{"compound": "Sn₃Pb₂SeTe₄", "space_group": "C2/m, No. 12", "method": "GAM", "volume [Å³/atom]": 36.1}
{"compound": "InScCu₂O₂Te₂", "space_group": "P4mm, No. 99", "method": "LAK", "calculated band gap [eV]": 0.00}
{"compound": "LiAgZnIn", "space_group": "F4̄3m, No. 216", "method": "HSE", "volume [Å³/atom]": 17.3}
{"compound": "Zn₄HgSeTe₄", "space_group": "I4̄, No. 82", "method": "HSE", "formation energy [eV/atom]": -0.58}
{"compound": "CrB-type YSi", "space_group": "Cmcm, No. 63", "system": "+1.5% (100) biaxial strain", "method": "MACE-MPA-0 (machine-learned potential)", "lowest optical phonon at the zone centre (negative if imaginary) [cm⁻¹]": 130.1}
{"compound": "YScGe2", "space_group": "Amm2", "method": "MACE-MPA-0 (machine-learned potential)", "lowest optical phonon at the zone centre (negative if imaginary) [cm⁻¹]": 101.6}
{"compound": "YZrIr₂Al", "space_group": "I4̄m2, No. 119", "system": "-1.2% [001] uniaxial strain", "method": "HSE", "remark": "without LO-TO splitting", "highest zone-center phonon frequency [cm-1]": 337}
{"compound": "CaSnO₃", "space_group": "R3̄, No. 148", "system": "-3% [112̄0] uniaxial strain", "method": "GGA-PBEsol", "energy relative to the unstrained cell [meV/atom]": 5.852, "uniaxial stress, positive in tension [GPa]": -4.503}
{"compound": "Sn₃Se₂", "space_group": "I4/mmm, No. 139", "method": "rVV10", "volume [Å³/atom]": 29.4}
{"compound": "Ti₄WC₄", "space_group": "I4/m, No. 87", "method": "GGA-PBEsol", "remark": "without LO-TO splitting", "highest zone-center phonon frequency [cm-1]": 703}
{"compound": "CaHSCl", "space_group": "P6₃mc, No. 186", "system": "at the lattice parameters of SrHSCl", "method": "DD-r²SCANH", "calculated band gap [eV]": 7.00}
{"compound": "IBr", "space_group": "Cmcm", "method": "rVV10", "remark": "doubtful: it relaxed to a cell whose proportions differ from the given one's by over 8%; without LO-TO splitting", "highest zone-center phonon frequency [cm-1]": 172}